{"compound": "Ge1 Sc1 Zn2", "space_group": "P4/mmm, #123", "system": "neutral Sc vacancy, 32-atom simulation cell, with respect to the elemental phases", "method": "DFT (r2SCAN)", "remark": "doubtful", "formation energy [eV]": 2.73}
{"compound": "lanthanum scandium oxide", "space_group": "P-6m2, #187", "system": "neutral O vacancy, 45-atom simulation cell, with respect to the elemental phases", "method": "hybrid DFT (HSE06)", "remark": "doubtful: it includes the strain energy of another functional's geometry", "formation energy [eV]": 5.83}
{"compound": "Hf2 O8 Ti1 V1", "space_group": "Pmmm, #47", "system": "neutral vanadium-on-Hf antisite (site 2 of 2), 36-atom simulation cell, with respect to the elemental phases", "method": "r2SCAN+D3(BJ)-ATM", "formation energy [eV]": 3.75}
{"compound": "Al1 Ga1 P1 Sb1", "space_group": "P3m1, #156", "system": "neutral Al-on-Ga antisite (site 3 of 3), 48-atom simulation cell, with respect to the elemental phases", "method": "TM", "remark": "doubtful: it includes the strain energy of another functional's geometry", "formation energy [eV]": 0.02}
{"compound": "Ge4 Si3", "space_group": "I-4m2, #119", "system": "neutral interstitial H, in the silicon-rich limit, using a cell of 28 atoms", "method": "DFT (LDA)", "remark": "doubtful: it includes the strain energy of another functional's geometry", "formation energy [eV]": 1.23}
{"compound": "Cd6 Hg1 S4 Se3", "space_group": "R3m, #160", "system": "neutral Hg-on-S antisite (site 1 of 4), 42-atom simulation cell, with respect to the elemental phases", "method": "DFT (LDA)", "remark": "doubtful: it includes the strain energy of another functional's geometry", "formation energy [eV]": 2.98}
{"compound": "Hf1 Mo1 Si6 Ti1", "space_group": "P2, #3", "system": "neutral Hf-on-Mo antisite, 36-atom simulation cell, with respect to the elemental phases", "method": "BEEF-vdW", "remark": "doubtful: it includes the strain energy of another functional's geometry", "formation energy [eV]": 0.22}
{"compound": "Nb2 Sb1 Ti1", "space_group": "P42/mmc, #131", "system": "neutral Ti-on-Nb antisite, 32-atom simulation cell, with respect to the elemental phases", "method": "hybrid DFT (HSE06)", "remark": "doubtful: it includes the strain energy of another functional's geometry", "formation energy [eV]": 0.03}
{"compound": "Ca3 In12 Mg1", "space_group": "P4/mmm, #123", "system": "neutral In vacancy (site 5 of 5), 32-atom simulation cell, with respect to the elemental phases", "method": "DFT (r2SCAN)", "formation energy [eV]": 0.61}
{"compound": "Sc4Ru3Ga", "space_group": "R-3m", "system": "neutral Ru-on-Sc antisite (next to 1 Ga, 7 Ru and 6 Sc), 32-atom cell, from the pure elements", "method": "r2SCAN-L", "remark": "doubtful: it includes the strain energy of another functional's geometry", "formation energy [eV]": 2.08}
{"compound": "Ga2 In2 Se3 Te1", "space_group": "Cm, #8", "system": "neutral Te vacancy, 48-atom simulation cell, with respect to the elemental phases", "method": "rev-vdW-DF2", "remark": "doubtful: it includes the strain energy of another functional's geometry", "formation energy [eV]": 1.83}
{"compound": "MgHfO3", "space_group": "R-3", "system": "neutral Mg-on-Hf antisite, 70-atom cell, from the pure elements", "method": "DFT (r2SCAN)", "remark": "doubtful", "formation energy [eV]": 8.16}
{"compound": "S4 Se4 Ta1 W3", "space_group": "Pmm2, #25", "system": "neutral Se-on-S antisite (next to 1 Ta and 2 W), 24-atom simulation cell, with respect to the elemental phases", "method": "DFT (LDA)", "remark": "doubtful: it includes the strain energy of another functional's geometry", "formation energy [eV]": 0.59}
{"compound": "Hf3 Ru4 Zr1", "space_group": "Pmmm, #47", "system": "neutral Ru vacancy (next to 6 Hf and 2 Zr), 32-atom simulation cell, with respect to the elemental phases", "method": "DFT (r2SCAN)", "formation energy [eV]": 2.45}
{"compound": "Mo5 Ta2", "space_group": "R-3m, #166", "system": "neutral Mo vacancy (next to 2 Mo and 6 Ta), in the tantalum-rich limit, using a cell of 28 atoms", "method": "hybrid DFT (HSE06)", "remark": "doubtful: it includes the strain energy of another functional's geometry", "formation energy [eV]": 3.93}
{"compound": "Co1 Ni2 Pt2", "space_group": "I4mm, #107", "system": "neutral Pt-on-Co antisite, 25-atom simulation cell, with respect to the elemental phases", "method": "DFT-PBEsol", "formation energy [eV]": -0.09}
{"compound": "TcBr3", "space_group": "Pmmn", "system": "neutral Tc vacancy, 32-atom cell, Br-rich", "method": "r2SCAN+rVV10", "formation energy [eV]": -1.44}
{"compound": "Ba3 In5", "space_group": "P63/mmc, #194", "system": "neutral In-on-Ba antisite (18-fold site), in the barium-rich limit, using a cell of 32 atoms", "method": "MACE-MPA-0 (machine-learned potential)", "formation energy [eV]": 2.21}
{"compound": "Ac2 Br1 H2 P1", "space_group": "P-3m1, #164", "system": "neutral P vacancy, 24-atom simulation cell, with respect to the elemental phases", "method": "DFT-PBEsol", "formation energy [eV]": 3.94}
{"compound": "lutetium orthoaluminate", "space_group": "Imma, #74", "system": "neutral Lu vacancy, 40-atom simulation cell, with respect to the elemental phases", "method": "DFT-PBEsol", "formation energy [eV]": 12.49}
{"compound": "Mo3 Si4 Zr2", "space_group": "P21/c, #14", "system": "neutral Zr vacancy, 36-atom simulation cell, with respect to the elemental phases", "method": "PET-OMAD-S (machine-learned potential)", "formation energy [eV]": 3.41}
{"compound": "Cd1 Mg1 S3 Zn1", "space_group": "Cm, #8", "system": "neutral Cd vacancy, 36-atom simulation cell, with respect to the elemental phases", "method": "r2SCAN+rVV10", "formation energy [eV]": 4.70}
{"compound": "C1 Mg1 Ru1 Sc2", "space_group": "P4/mmm, #123", "system": "neutral native Mg interstitial, 30-atom simulation cell, with respect to the elemental phases", "method": "hybrid DFT (HSE06)", "remark": "doubtful: it includes the strain energy of another functional's geometry", "formation energy [eV]": 6.42}
{"compound": "NaBe4As3", "space_group": "P4/mmm", "system": "neutral H interstitial, 64-atom cell, from the pure elements", "method": "hybrid DFT (HSE06)", "remark": "doubtful: it includes the strain energy of another functional's geometry", "formation energy [eV]": 2.39}
{"compound": "Cd7 Hg1 S8", "space_group": "P3m1, #156", "system": "neutral Hg-on-Cd antisite (site 7 of 7), 48-atom simulation cell, with respect to the elemental phases", "method": "N12", "remark": "doubtful: it includes the strain energy of another functional's geometry", "formation energy [eV]": 0.94}
{"compound": "Ca2 Cu4 P1 Si3", "space_group": "P4mm, #99", "system": "neutral Cu vacancy (next to 2 P and 2 Si), 30-atom simulation cell, with respect to the elemental phases", "method": "r2SCAN+D3(BJ)", "formation energy [eV]": 1.08}
{"compound": "Al2 As1 Ga1 N2", "space_group": "P1, #1", "system": "neutral interstitial Cu, 24-atom simulation cell, with respect to the elemental phases", "method": "optB86b-vdW", "remark": "doubtful: it includes the strain energy of another functional's geometry", "formation energy [eV]": 2.38}
{"compound": "ScFeAl", "space_group": "Amm2", "system": "neutral Sc vacancy (next to 5 Al, 7 Fe and 4 Sc), 36-atom cell, from the pure elements", "method": "r2SCAN+rVV10", "remark": "doubtful: it includes the strain energy of another functional's geometry", "formation energy [eV]": 3.19}
{"compound": "Ge1 La1 N1 Ni2", "space_group": "C2/c, #15", "system": "neutral Ni vacancy, 30-atom simulation cell, with respect to the elemental phases", "method": "hybrid DFT (HSE06)", "remark": "doubtful: it includes the strain energy of another functional's geometry", "formation energy [eV]": 1.49}
{"compound": "Cd3Hg3S5Te", "space_group": "P3m1", "system": "neutral Cd interstitial, 36-atom cell, from the pure elements", "method": "r2SCAN+D3(BJ)-ATM+SOC", "remark": "doubtful: it includes the strain energy of another functional's geometry", "formation energy [eV]": 0.57}
{"compound": "Cl3 Tl1 Zn1", "space_group": "C2/m, #12", "system": "neutral Zn vacancy, 30-atom simulation cell, with respect to the elemental phases", "method": "MACE-MPA-0 (machine-learned potential)", "formation energy [eV]": 3.98}
{"compound": "O8 Ru3 Sr2", "space_group": "C2/m, #12", "system": "neutral Sr vacancy, 26-atom simulation cell, with respect to the elemental phases", "method": "PET-OMat-S (machine-learned potential)", "formation energy [eV]": 5.52}